* diamond (C), C self-interstitial (C_i), charge -1, spin 1/2, about C2v symmetry, nucleus: C with 4 C at 1.49 to 1.56 Å, 2.21 Å from the atom with the most spin, mean of 4 alike: DD-PBE0 on HSE06 geometries isotropic ¹³C hyperfine coupling a 38.9 MHz, axial ¹³C hyperfine coupling b (A∥ = a + 2b) 3.19 MHz, net spin on the atom (in its Voronoi cell) 0.029 electrons
* 4H-SiC [P6_3mc, #186], N–F defect pair (N_C–F_i), 4H polytype, charge +1, spin 1/2, on the quasi-cubic site of C, about Cs symmetry, nucleus: C with 4 Si at 1.87 to 1.91 Å, 2.55 Å from the atom with the most spin, mean of 2 alike: r2SCAN on HSE06 geometries (remark: this charge is never the stable one; in a test radical the isotropic part was over 25% off the all-electron value) isotropic ¹³C hyperfine coupling a 27.9 MHz, axial ¹³C hyperfine coupling b (A∥ = a + 2b) 8.59 MHz